Computed values

Sr<sub>2</sub>ZrPbO<sub>6</sub> (strontium zirconium lead oxide) (space group No. 87) by SevenNet-0 (machine-learned potential) (remark: without LO-TO splitting) => ω<sub>max</sub>(Γ) 706 1/cm
Ti<sub>6</sub>TaAl<sub>5</sub> intermetallic (space group No. 65) by DFT (PBEsol) (remark: without LO-TO splitting) => ω<sub>max</sub>(Γ) 363 1/cm